## rhombohedral Sr<sub>6</sub>Mg<sub>2</sub>Sb<sub>2</sub>Te<sub>5</sub> (R-3m)
r2SCAN+rVV10 results
energy of formation: -1.64 eV per atom

## epsilon-iron monosilicide (P2<sub>1</sub>3)
GGA-PBEsol results
energy of formation: -0.62 eV per atom
experimental value: formation enthalpy = -80.33 kJ/mol (298 K)

## Zr3Os2Hg2 (P4/mmm)
r²SCAN results
energy of formation: -0.40 eV per atom

## orthorhombic sodium lanthanum titanate (Cmcm)
r²SCAN results
energy of formation: -3.32 eV per atom

## rhombohedral PbSn<sub>7</sub>Te<sub>8</sub> (R3m)
r2SCAN+rVV10 results
energy of formation: -0.30 eV per atom

## TaNbO5 (Pmc21)
r2SCAN+rVV10 results
energy of formation: -3.00 eV per atom

## cubic Pd<sub>13</sub>Te<sub>3</sub> (Fd-3m)
r²SCAN results
energy of formation: -0.22 eV per atom

## orthorhombic lead bromide iodide (Pca2<sub>1</sub>)
HSE06+D3 results
energy of formation: -0.82 eV per atom

## orthorhombic BeAlF<sub>5</sub> (Pnma)
r²SCAN results
energy of formation: -3.71 eV per atom

## rhombohedral Mg<sub>4</sub>CdO<sub>5</sub> (R-3m)
HSE results
energy of formation: -2.41 eV per atom

## AuVO3 (Cmcm)
r²SCAN results
energy of formation: -1.73 eV per atom

## monoclinic BiTi<sub>2</sub>O<sub>4</sub> (Cc)
r²SCAN results
energy of formation: -2.77 eV per atom

## MnP-type MoAs (Pnma)
r²SCAN results
energy of formation: -0.27 eV per atom

## tetragonal CsScTe<sub>2</sub> (I4/mcm)
r2SCAN+rVV10 results
energy of formation: -1.37 eV per atom

## LiCoV4O8 (F-43m)
r²SCAN results
energy of formation: -2.45 eV per atom

## tetragonal ZrCo<sub>4</sub>B<sub>4</sub> (P4<sub>2</sub>/n), NM calculation
r²SCAN results
energy of formation: -0.44 eV per atom